DFT results

We ran transition-state theory on r²SCAN+rVV10 (no better than guessing on published processes) on the initial uptake of MoO2Cl2 after the inhibitor (dimethylamino)trimethylsilane (100 Pa; a full layer wherever it stays) on pristine TiN(100) against an amorphous HfO2 surface carrying 6.7 OH groups per nm² (precursor at 10 Pa) (remark: this method missed its lab check on sticking probabilities; first steps on ideal surfaces, not a film's selectivity; one patch of a glass that a learned potential made; this approach missed its lab check on selectivity) and found that its log₁₀(r(TiN(100))/r(HfO2)), T = 250 °C is 2.0.